Compound	Symmetry	System	Theory	Average volume per atom [Å³ per atom]
CsPbInCl6	P312	-1.6% uniaxial strain along [11-20]	MACE-MPA-0 (machine-learned potential)	40